Sc$_2$Ti$_2$O$_7$ [C2/m, no. 12] by GW (G0W0 from r2SCAN) => theoretical band gap 6.05 eV
Hf$_2$S(001) [C2/m, no. 12] by RPBE => hydrogen adsorption energy calculated with the RPBE functional -0.71 eV, *OH adsorption energy ΔE from RPBE -1.83 eV, E$_{ads}$(H) − E$_{ads}$(OH) (RPBE) 1.12 eV
HgZn$_{16}$Be$_{15}$Te$_{32}$ [I-4m2, no. 119] by HSEsol => heat of formation -0.51 eV atom⁻¹
BaSrBiInO$_6$ [F-43m, no. 216] by r2SCAN, harmonic => lowest zone-center optical phonon frequency from r2SCAN (imaginary modes shown as negative) -168 cm⁻¹, r2SCAN wavenumber of the highest optical mode at Γ excluding the non-analytical term 730 cm⁻¹, r2SCAN minimum phonon frequency ω$_{min}$ over cell-doubling modes (< 0 if imaginary) -155 cm⁻¹, frequency of the most unstable phonon mode from r2SCAN (negative, or 0 if all modes are stable) -168 cm⁻¹, highest phonon frequency calculated with r2SCAN 739 cm⁻¹
FeRh$_4$Si$_2$ [Pnma, no. 62] by r2SCAN => mean atomic volume 13.1 Å³ per atom
Ca$_3$HgN [Pm-3m, no. 221] by PBEsol => crystal density 4.90 g/cm³, signed distance to the hull of all other phases (positive above) 12 meV atom⁻¹, N(E$_F$) 0.56 per eV per atom
γ-Fe by r2SCAN => magnetization M 2.82 μB per atom; vs experiment: Fe (fcc, Fm-3m): saturation moment per atom 2.5 μB (film, metastable fcc, epitaxial, high-spin, lattice constant 3.65 A)
Zr$_4$Al$_3$ [P6/mmm, no. 191] by r2SCAN => bulk modulus B 112 GPa